low-cristobalite SiO2 (101) facet terminated by single silanols at 4.9/nm², surface O atom (bonded to Si, and to Zr of the adsorbate; 0.4 Å below the adsorbate-free surface's top heavy atom) beside the adsorbed product of the step Zr-O-H* + Hf(NMe2)4 → Zr-O-Hf(NMe2)3* + HNMe2 (earlier: ZrCl4 binds at O-H and loses Cl as HCl, then H2O replaces the grafted group's Cl with OH, releasing HCl (three times)), coverage 0.61 per nm²
functional: r2SCAN+rVV10
remark: the product may have lower forms
d(O–Si): 1.61 angstrom
O(surface)-Zr(adsorbate) bond distance: 1.97 angstrom